Calculated properties

Formula, Functional, Result
Ima2 Ba2In2O5(100) on P-4m2 InGaSb2(112) [zincblende (110)], r²SCAN+rVV10 with HSE06 band edges, valence band offset (Ba2In2O5 relative to InGaSb2) -1.89 eV; conduction band offset (Ba2In2O5 relative to InGaSb2) 0.17 eV
R3m KNO3(11-20) on P63/mmc MoS2(0001), r²SCAN+rVV10 with HSE06 band edges, valence band offset (KNO3 relative to MoS2) -1.96 eV; conduction band offset (KNO3 relative to MoS2) 1.65 eV
Cs2PtCl6 (100)/HfO2 (010) [Pbca] interface, r²SCAN+rVV10 with HSE06 band edges, valence band offset (Cs2PtCl6 relative to HfO2) 0.74 eV; conduction band offset (Cs2PtCl6 relative to HfO2) -2.12 eV
Zr2N2S (0001)/WS2 (0001) interface, r²SCAN+rVV10 with HSE06 band edges, valence band offset (Zr2N2S relative to WS2) -0.23 eV; conduction band offset (Zr2N2S relative to WS2) -0.30 eV